First-principles data

Calculations on an O atom (neighbours Zn at 1.99 Å (which has 4 O), Zn at 2.04 Å (4 O), Zn at 2.08 Å (5 O), In at 2.20 Å (6 O); 2.51 Å from the defect) at interstitial H (charge -1; as H on metal; nearest metals Zn at 1.6 Å, Zn at 1.9 Å, In at 2.5 Å, Zn at 2.7 Å and In at 2.8 Å) in a-InGaZnO4 (cooling rate 3 K/ps) with HSE06 ΔSCF on r2SCAN geometries (remark: not checked against measurements; a learned potential made the glass; usually not the lowest form at this charge; includes a lasting rearrangement of the glass; without the cell's charged background, about 0.2 eV higher per unit of positive charge) yield a core-level O 1s binding-energy shift (relative to its element's mean in the defect-free film) of -0.61 eV.